Calculations on AsPI6 in R3 with PBE+D3(BJ) yield a lattice constant a of 7.012 Å.
With r2SCAN, we obtain for a (010) thin film of hafnium vanadium oxide HfVO4 (film thickness ca. 13 Å, Miller indices {110} in the underlying tetragonal lattice, S substitution at the outermost O positions) a density of states within about 0.2 eV of the Fermi level of 0.266 states/eV per atom, a spin polarisation near the Fermi level of 100 % and a largest spin moment on one atom of 1.019 μB.